Computed values

We ran DD-PBE0 on HSE06 geometries on titanium at the hafnium position in HfZrO4 (HZO) (space group Pc, no. 7) (polar orthorhombic phase, Hf and Zr in alternate (001) planes, charge -2, spin 1, about C1 symmetry, nucleus: O with 1 Zr at 2.03 Å, 1 Hf at 2.06 Å and 1 Ti at 2.15 Å, 2.15 Å from the atom with the most spin) and found that its isotropic hyperfine interaction with the oxygen-17 nucleus is 3.44 MHz, its axial component of the ¹⁷O hyperfine tensor, (A∥ − A_iso)/2 is 0.26 MHz, its quadrupolar coupling constant χ of oxygen-17 is 1.10 MHz and its net spin within the atom's Voronoi cell is 0.031 electrons. We ran PBEsol on HSE06 geometries on a pair made of fluorine at the oxygen position and a zinc vacancy in ZnO (zinc oxide) (charge 0, spin 1/2, about C1 symmetry, nucleus: O with 3 Zn at 1.89 Å, 3.53 Å from the atom with the most spin) and found that its isotropic hyperfine interaction with the oxygen-17 nucleus is -4.71 MHz, its axial component of the ¹⁷O hyperfine tensor, (A∥ − A_iso)/2 is -11.5 MHz, its quadrupolar coupling constant χ of oxygen-17 is 2.75 MHz and its net spin within the atom's Voronoi cell is 0.076 electrons. We ran DD-PBE0 on HSE06 geometries on an interstitial tungsten atom in monoclinic hafnium oxide (space group P2_1/c, no. 14) (charge -3, spin 1/2, about C1 symmetry, nucleus: O with 4 Hf at 2.18 to 2.29 Å and 1 W at 2.23 Å, 2.23 Å from the atom with the most spin) (remark: this charge is never the stable one) and found that its isotropic hyperfine interaction with the oxygen-17 nucleus is -41.7 MHz, its axial component of the ¹⁷O hyperfine tensor, (A∥ − A_iso)/2 is -3.61 MHz, its quadrupolar coupling constant χ of oxygen-17 is -1.90 MHz and its net spin within the atom's Voronoi cell is 0.025 electrons. When a pair made of magnesium at the silicon position and nitrogen at the oxygen position in alpha-quartz silica (space group P3_221, no. 154) (charge -1, spin 1, about C1 symmetry, nucleus: O with 2 Si at 1.60 to 1.62 Å, 2.71 Å from the atom with the most spin) is calculated with PBEsol on HSE06 geometries, the isotropic hyperfine interaction with the oxygen-17 nucleus is -3.99 MHz, the axial component of the ¹⁷O hyperfine tensor, (A∥ − A_iso)/2 is -1.42 MHz, the quadrupolar coupling constant χ of oxygen-17 is -4.82 MHz and the net spin within the atom's Voronoi cell is 0.021 electrons.